## amorphous InGaZnO4, O atom (bonded to 3 In and 1 Zn; 2.65 Å from the defect) at an O vacancy holding one H (charge +1; as H on metal; the missing O was bonded to 3 In and 1 Ga; nearest metals In at 2.1 Å, In at 2.2 Å, Ga at 2.3 Å, In at 2.3 Å and Ga at 3.3 Å)
LAK on r²SCAN geometries results
remark: such values missed their lab check; a learned potential made the glass
¹⁷O NMR quadrupolar coupling parameter C_Q: 4.16 MHz